First-principles data

dried amorphous SiO2, with strained, exposed Si and 1.4 free OH per nm², O atom (in C2H5O; bonded to C, and to Si of the surface) of reacted Si(OEt)4 (split into C6H15O3Si (on O) and C2H5O (on Si)), coverage 0.69 per nm²
functional: r²SCAN ΔSCF on r²SCAN+rVV10 geometries
remark: its lab check passed, but had no case like this; one small patch, and a learned potential made the glass; the surface is metastable, as it has a lower form; other products may be lower
binding energy Eb of the oxygen 1s level with respect to the vacuum level of the surface without adsorbates (calibrated to one measured line): 537.82 eV
O 1s relative binding energy (substrate line set to zero): -0.35 eV
O 1s core-level shift excluding final-state screening, relative to the same line of the substrate: -0.19 eV
screening component of the substrate-referenced oxygen 1s binding-energy shift: -0.16 eV